Q: What does PBEsol give for Li_Cd in D019 Cd3Mg (1 in every 18 substituted) (remark: doubtful)?
A: The average DOS within approximately ±0.4 eV of the Fermi level is 0.281 states/eV per atom.

Task: estimate the r2SCAN+rVV10 result for the (010) Zn4S3Se surface (No. 8) (5.9 Å slab).
Answer: EA 3.49 eV